Simulation summary

DFT-PBEsol predicts that AuGaSeTe (R3m) has a density of electronic states g(E) within roughly 0.2 eV on either side of the Fermi level of 0.189 states/eV per atom and a Fermi-surface average of vF of 4.073 10⁵ m/s. DFT-PBEsol predicts that Ge5Si3Sn2 (I-4m2) (under uniaxial strain of -2.4% in the [110] direction) has a mean lateral strain ε_lat of 0.730 %. PBE0@PBE predicts that K2OS3Y2 (Pm) has a computed band gap of 4.15 eV. DFT-r2SCAN predicts that PbMnCl6 (Pmma) (remark: doubtful: it includes the strain energy of another functional's geometry) has a ΔHf of -1.03 eV per atom. DFT-PBE predicts that La2FeNiGa4 (Amm2) (+1.2% biaxial strain in the (001) plane) has a V/N of 20.7 A^3/atom. PET-OMat-S (machine-learned potential) predicts that InN8Sc6Y (C2/m) has a lowest zone-centre optic mode frequency (negative when imaginary) of 123.7 cm⁻¹. DFT-PBE predicts that Al5Ga3N8 (P-4) ((100) in-plane biaxial strain of -2.4%) has a V/N of 10.8 A^3/atom. DFT-PBE predicts that CoFeNi2 (P4mm) (under uniaxial strain of -2% in the [001] direction) has a magnetic moment per atom of 1.37 μB per atom.